{"formula": "zinc-blende AlAs", "xc": "PBEsol", "remark": "doubtful: it includes the strain energy of another functional's geometry", "ΔEf [eV atom⁻¹]": -0.4, "observed": "formation enthalpy = -27.8 kcal/mol (298 K)"}
{"formula": "Pt₂Pb₂S₃Se₅", "case": "nanosheet", "xc": "PET-OMat-S (machine-learned potential)", "ΔEf [eV atom⁻¹]": -0.2}
{"formula": "Zr₂HO₃", "sg": "Pn3̄m, #224", "xc": "MACE-MPA-0 (machine-learned potential)", "ΔEf [eV atom⁻¹]": -2.7}
{"formula": "SnPbHg₂", "sg": "Cmmm, #65", "xc": "r²SCAN", "remark": "doubtful: it includes the strain energy of another functional's geometry", "ΔEf [eV atom⁻¹]": 0.1}
{"formula": "Al₄GeO₈", "sg": "C2/m, #12", "xc": "PBEsol", "ΔEf [eV atom⁻¹]": -2.8}
{"formula": "RuIr₃Se₈", "sg": "R3̄, #148", "xc": "LDA", "remark": "doubtful: it includes the strain energy of another functional's geometry", "ΔEf [eV atom⁻¹]": -0.4}
{"formula": "BiSnSbTe₄", "sg": "R3m, #160", "xc": "rev-vdW-DF2", "ΔEf [eV atom⁻¹]": -0.2}
{"formula": "In₅As₂Sb₃", "sg": "R3m, #160", "xc": "PBE+D3(BJ)", "ΔEf [eV atom⁻¹]": -0.1}
{"formula": "ThRhGa", "sg": "P-62m", "xc": "r2SCAN+rVV10", "remark": "doubtful: it includes the strain energy of another functional's geometry", "ΔEf [eV atom⁻¹]": -1.0}
{"formula": "half-Heusler SnCuMg", "xc": "LDA", "remark": "doubtful: it includes the strain energy of another functional's geometry", "ΔEf [eV atom⁻¹]": -0.2}
{"formula": "NbTaY₂O₈", "sg": "P1̄, #2", "xc": "SevenNet-0+D3(BJ) (machine-learned potential)", "ΔEf [eV atom⁻¹]": -3.2}
{"formula": "Ti₂Ni₂GePt", "sg": "Pmn2₁, #31", "xc": "PBEsol", "ΔEf [eV atom⁻¹]": -0.6}
{"formula": "rhombohedral InSe", "xc": "TPSS", "remark": "doubtful: it includes the strain energy of another functional's geometry", "ΔEf [eV atom⁻¹]": -0.5, "observed": "formation enthalpy = -118 kJ/mol, or -0.6115 eV/atom (rhombohedral, 298 K)"}
{"formula": "GaInS₃", "sg": "R3c, #161", "xc": "SCAN", "remark": "doubtful: it includes the strain energy of another functional's geometry", "ΔEf [eV atom⁻¹]": -0.6}
{"formula": "GaIn₂", "sg": "Fmmm, #69", "xc": "PBEsol", "ΔEf [eV atom⁻¹]": 0.0}
{"formula": "NbTaV₂O₈", "sg": "C222, #21", "xc": "vdW-DF-cx", "remark": "doubtful: it includes the strain energy of another functional's geometry", "ΔEf [eV atom⁻¹]": -2.8}
{"formula": "MnNb", "sg": "R3̄m, #166", "xc": "LDA", "remark": "doubtful: it includes the strain energy of another functional's geometry", "ΔEf [eV atom⁻¹]": 0.3}
{"formula": "1T-NbS₂", "xc": "PET-OMat-S (machine-learned potential)", "remark": "doubtful: it includes the strain energy of another functional's geometry", "ΔEf [eV atom⁻¹]": -1.0, "observed": "NbS2 (phase not stated): formation enthalpy = -356 kJ/mol (298.15 K)"}
{"formula": "SnGeBiSb₃Te₈", "sg": "Cm, #8", "xc": "PET-MAD-S 1.6 (machine-learned potential)", "remark": "doubtful: it includes the strain energy of another functional's geometry", "ΔEf [eV atom⁻¹]": -0.2}
{"formula": "PbBaS₂O₆", "sg": "P2₁/m, #11", "xc": "SevenNet-l3i5 (machine-learned potential)", "ΔEf [eV atom⁻¹]": -1.8}
{"formula": "Li₇NaO₄", "sg": "P4̄3m, #215", "xc": "LDA", "ΔEf [eV atom⁻¹]": -2.0}
{"formula": "SnSi5GeC5", "sg": "Pm", "xc": "PBEsol", "remark": "doubtful: it includes the strain energy of another functional's geometry", "ΔEf [eV atom⁻¹]": 0.2}
{"formula": "Mo4STe7", "sg": "Pm", "case": "sheet, 1 layer", "xc": "PBE+D3(BJ)", "ΔEf [eV atom⁻¹]": -0.2}
{"formula": "Ta2CN", "sg": "Imm2", "xc": "PBEsol", "ΔEf [eV atom⁻¹]": -0.8}